Simulation summary

Within ωB97X-D3(BJ), gaseous Fe(C2Me2)(CO)4 (name: (2-butyne)tetracarbonyliron) is found to have a q_Hirshfeld(Fe) of -0.05 e, a Hirshfeld charge on the 2-butyne ligand of 0.02 e, a lowest carbonyl ligand Hirshfeld charge q(CO) of -0.03 e and a highest sum of the C and O Hirshfeld charges within one carbonyl ligand of 0.04 e. gaseous Fe(C6H6)(C4H6)⁺ (doublet, cation of: (benzene)(butadiene)iron) was studied in ωB97X-D3(BJ), where its q_Hirshfeld(Fe) equals 0.16 e, its Hirshfeld charge on the benzene ligand equals 0.57 e, its Hirshfeld charge on the butadiene ligand equals 0.27 e, its integrated spin density on the Fe atom (Hirshfeld partitioning) equals 1.03, its Hirshfeld spin population on the benzene ligand equals 0.00 and its Hirshfeld spin population on the butadiene ligand equals -0.03.